(0001) surface of α-quartz SiO$_2$, originally bare and siloxane-terminated, then dosed with 3.5 HCl per nm², recoil ejection of OH from the surface, one run with OH recoiling as a unit at an initial 6.983 eV along the outward normal, bound to the surface by 1 O–Si bond, its O starting 0.72 Å below the uppermost atom, 1.44 nm² supercell at 0 K; r²SCAN molecular dynamics; magnetisation integrated within the OH group's atomic spheres at t = 6.38 fs: 0.00 μB; magnetisation integrated within the OH group's atomic spheres at t = 14.39 fs: 0.00 μB; magnetisation integrated within the OH group's atomic spheres at t = 24.89 fs: 0.51 μB; magnetisation integrated within the OH group's atomic spheres at t = 41.39 fs: 0.67 μB; magnetisation integrated within the OH group's atomic spheres at t = 62.39 fs: 0.70 μB